Q: What does r2SCAN with semicore states give for a Zn atom (bonded to 4 O at 1.90 to 2.27 Å) in a-InGaZnO4 model prepared by cooling at 3 K/ps (melt-quench model no. 7, without defects) (remark: such values missed their lab check; a learned potential made the glass)?
A: The ⁶⁷Zn NQCC (C_Q) is 45.0 MHz.